Computed values

| formula | symmetry | theory | directionally averaged coefficient of linear thermal expansion α$_{L}$ at 300 K from r2SCAN+U [ppm/K] | mean α$_{L}$ (r²SCAN+U, 300–1000 K) [ppm/K] | mode-averaged Gruneisen parameter ⟨γ⟩ at T = 300 K calculated with r²SCAN+U | (∂p/∂T)_V (300 K, r2SCAN+U) [MPa/K] |
|---|---|---|---|---|---|---|
| Ni$_{3}$MnO$_{4}$ | Cmmm, No. 65 | r2SCAN+U, quasi-harmonic to first order | 9.9 | 11.5 | 1.61 | 5.72 |